Meep, on r2SCAN with the gap of HSE06 gives zirconium vanadium fluoride (ZrVF6) in Fm-3m a wire-grid polarisation extinction ratio for 365 nm light of 9.2 dB and a transmission of the wire grid at 365 nm of 71 %.
r²SCAN gives magnesium iridium oxide (Mg3IrO6) in R-3 (remark: without scattering by spins) an aa component of the lattice thermal conductivity tensor at 300 K (BTE with r2SCAN force constants) of 5.59 W m⁻¹ K⁻¹, a lattice contribution to the thermal conductivity along b at 300 K (Boltzmann transport, r2SCAN meta-GGA) of 5.59 W m⁻¹ K⁻¹, a c-axis κ_lat at 300 K from first-principles Boltzmann transport (r²SCAN) of 5.12 W m⁻¹ K⁻¹, a direction-averaged phonon thermal conductivity of the isotopically pure crystal at 300 K from the Boltzmann transport equation with r2SCAN of 5.45 W m⁻¹ K⁻¹ and a r2SCAN-BTE phonon thermal conductivity at 300 K, maximised over all directions of 5.59 W m⁻¹ K⁻¹.
r2SCAN+rVV10 predicts that Ag2HgGeSe4 in I-4 has a density of 6.39 g/cc, a formation energy with respect to competing phases of 16 meV/atom and a cohesive energy of 2.97 eV atom⁻¹.
r²SCAN gives the (110) face of CsCl-type ScMg a work function Φ of 3.80 eV.
Boltzmann equation in r2SCAN+rVV10 predicts that nickel hafnium chloride (NiHfCl6) in P-31c (remark: without scattering by spins) has a r2SCAN+rVV10 anisotropy ratio (max/min) of the lattice thermal conductivity at 300 K of 3.91, a lowest directional κ_L at 300 K (r2SCAN, phonon BTE) of 0.77 W m⁻¹ K⁻¹ and an average lattice thermal conductivity at 300 K from the Boltzmann transport equation with r2SCAN of 2.27 W m⁻¹ K⁻¹.
r2SCAN+U gives Ca3FeGe2O8 in Pmc21 (remark: without LO-TO splitting) a highest-frequency Γ mode without LO–TO splitting of 767 cm-1.
Boltzmann equation in PET-MAD, on a structure that the potential relaxed and DFT didn't, with Sn's mass set to 28.1 gives MgSnN2 in Pna21 (temperature: 300, mass of: Sn, mass: 28.1) a proportion of lattice thermal conductivity due to intermode tunnelling at 300 K (Boltzmann transport, ML interatomic potential, modified mass for one element) of 0.73 %, a Γ_4ph/Γ_total of heat-carrying modes (300 K, MLIP-based BTE, modified mass for one element) of 2.7 %, a phonon MFP at 50% κ_L accumulation at 300 K from the MLIP-based BTE with the atomic mass of one element modified of 190.0 nm, a κ_lat(300 K) along the a axis from the BTE with MLIP force constants and mass substitution on one element of 87.55 W m⁻¹ K⁻¹, a b-axis lattice thermal conductivity κ_lat at 300 K with mass substitution on one element (machine-learned interatomic potential, phonon BTE) of 76.18 W m⁻¹ K⁻¹ and a c-axis κ_L at 300 K (MLIP, phonon BTE, one element's mass modified) of 91.00 W m⁻¹ K⁻¹.
r2SCAN, from the Fermi surface predicts that copper gallium phosphide (Cu5GaP) in P4/mmm has a directionally averaged Drude plasma energy of 6.46 eV.
r2SCAN+rVV10, without spin-orbit coupling, over all directions predicts that Ca3BN3 in P4/mmm has an effective mass of electrons of 0.41 m_0.
DD-r2SCANH with spin-orbit coupling gives ilmenite-type MgSnO3 in R-3 a minimum direct energy gap less the fundamental gap with the dielectric-dependent hybrid DD-r²SCANH of 0.21 eV.
r²SCAN gives barium aluminum phosphide (Ba3Al2P4) in Pnma a volume of 27.4 Å3/atom.
AMSET (on r2SCAN's bands) predicts that potassium copper niobium selenide (K3Cu3Nb2Se8) in C2/c has a photodiode electron mobility μ_n of 1.1 cm²/Vs and a mobility μ_p of holes in the photodiode material of 2.9 cm²/Vs.